Calculated properties

[r2SCAN] cesium hexafluoroscandate (Cs3ScF6) in Fm-3m: calculated Eg = 7.20 eV
[mBEEF] TiIrCoGe in I-4m2, (100) surface, film thickness 5.8 Å (remark: doubtful: it includes the strain energy of another functional's geometry): surface formation energy = 2.45 J/m²
[vdW-DF] SrPtAl2Si in I4mm: density of states within about 0.4 eV of the Fermi energy = 0.343 states/eV per atom
[PBEsol] Rb2CdSbH in P21/m: θD^el = 148.7 K